Simulation summary

Compound	Space group	Functional	Result
CuAg3O2	R-3m, #166	GGA-PBEsol	density ρ 7.213 g/cm3; average nearest-neighbor distance 1.931 angstrom; average distance between Cu and its 2 nearest neighbours 1.799 angstrom; average distance between Ag and its 2 nearest neighbours 2.064 angstrom
Ag3Ir	Pm-3m, #221	GGA-PBEsol	density ρ 13.52 g/cm3; average nearest-neighbor distance 2.819 angstrom; unit cell dimension a 3.987 angstrom; average distance between Ir and its 12 nearest neighbours 2.819 angstrom; average distance between Ag and its 12 nearest neighbours 2.819 angstrom
WNbC2	P-6m2, #187	GGA-PBEsol	density ρ 11.59 g/cm3; average nearest-neighbor distance 2.204 angstrom; unit cell dimension a 2.956 angstrom; length of lattice vector c 5.696 angstrom; avg. NN distance at the W site (6 neighbors) 2.184 angstrom
BInN2	I-42d	GGA-PBEsol	density ρ 6.673 g/cm3; average nearest-neighbor distance 1.748 angstrom; unit cell dimension a 4.493 angstrom; length of lattice vector c 7.575 angstrom; avg. NN distance at the B site (4 neighbors) 1.609 angstrom